crystal & symmetry & system & functional & remark & formation energy [eV] \\
\hline
Rh5VMg2B2 & P4/mbm & neutral rhodium vacancy (14-fold site), 40-atom cell, from the pure elements & MS1 & doubtful: it includes the strain energy of another functional's geometry & 3.02 \\
Ni2PtRhGe2 & P4mm & neutral rhodium vacancy, 24-atom cell, from the pure elements & LDA & doubtful: it includes the strain energy of another functional's geometry & 1.10 \\
AlInNi2Pd2Ti2 & P-4m2 & neutral nickel antisite on the indium site, 32-atom cell, from the pure elements & PBEsol & - & 0.66 \\
Mg6Ag2Ga & P-3m1 & neutral Mg vacancy (next to 3 Ag, 1 Ga and 10 Mg), 36-atom cell, from the pure elements & HSE06 & doubtful: it includes the strain energy of another functional's geometry & 0.30 \\